formula	space group	case	theory	remark	result
Nb2VCu2	Fmmm	-	r2SCAN+SOC	-	density of states within about 0.4 eV of the Fermi level 0.637 states/eV per atom
LaYSbSe	P2/m, no. 10	-	DFT-PBEsol	-	density of states within about 0.4 eV of the Fermi level 0.424 states/eV per atom; shear modulus (Hill average) 37.30 GPa; Young's modulus (Hill average) 94.78 GPa; highest zone-centre vibration of the computed cell 187.8 cm⁻¹; energy of mixing from La2SbSe and Y2SbSe in the R-3m structure 33.83 meV/atom; Poisson's ratio (Hill average) 0.271
Pt3Te2Se4	Cm	-	rVV10	-	density of states within about 0.4 eV of the Fermi level 0.350 states/eV per atom; shear modulus (Hill average) 30.54 GPa; Young's modulus (Hill average) 77.57 GPa; highest zone-centre vibration of the computed cell 190.5 cm⁻¹; Poisson's ratio (Hill average) 0.270
Cr3WSb8	P422	-3.6% biaxial strain in the (110) plane	DFT-PBEsol	-	density of states within about 0.4 eV of the Fermi level 0.706 states/eV per atom; spin polarisation near the Fermi level 17.24 %; largest spin moment on one atom 2.334 μB; energy relative to the unstrained cell 35.62 meV/atom; mean in-plane stress, positive in tension -8.297 GPa
Ti₂BiSb₃	Fmm2, no. 42	-	DFT (LDA)	-	density of states within about 0.4 eV of the Fermi level 0.458 states/eV per atom
Zr2Pt2Se7Te	P3m1	+1% uniaxial strain along [1-100]	r2SCAN+D3(BJ)	-	density of states within about 0.4 eV of the Fermi level 0.198 states/eV per atom; energy relative to the unstrained cell 0.846 meV/atom; uniaxial stress, positive in tension 1.119 GPa
Sr₂AlFeO₆	Fm3̄m, no. 225	-	PBEsol+SOC	not the ground state	density of states within about 0.4 eV of the Fermi level 0.251 states/eV per atom; largest spin moment on one atom 2.154 μB; largest orbital moment on one atom, in size 0.004 μB
BaRh6Si4	P-6m2	-	r2SCAN+SOC	-	density of states within about 0.4 eV of the Fermi level 0.340 states/eV per atom
Ta₃Ag₂Au	C2/m, no. 12	-	WC	-	density of states within about 0.4 eV of the Fermi level 0.838 states/eV per atom
Ba₂LiMgAu₄Zn₄	C2/m, no. 12	-	vdW-DF3-opt1	-	density of states within about 0.4 eV of the Fermi level 0.456 states/eV per atom
Ti₂Pd	Fmmm, no. 69	-	LAK	-	density of states within about 0.4 eV of the Fermi level 0.666 states/eV per atom
BaMgPt₂In	F222, no. 22	-	HISS+SOC	-	density of states within about 0.4 eV of the Fermi level 0.403 states/eV per atom
V₄NiPd	P2/m, no. 10	-	vdW-DF-cx	-	density of states within about 0.4 eV of the Fermi level 1.052 states/eV per atom
WV₃S₈	P6̄m2, no. 187	-	r2SCAN+D3(BJ)	-	density of states within about 0.4 eV of the Fermi level 0.206 states/eV per atom; spin polarisation near the Fermi level -53.37 %; largest spin moment on one atom 0.950 μB
NiPdZn₂As₂	P4̄m2, no. 115	-	DFT-PBEsol	-	density of states within about 0.4 eV of the Fermi level 0.319 states/eV per atom; highest zone-centre vibration of the computed cell 239.4 cm⁻¹
Ca₉Te₂Se	C2/m, no. 12	-	DFT-HSE06	-	density of states within about 0.4 eV of the Fermi level 0.521 states/eV per atom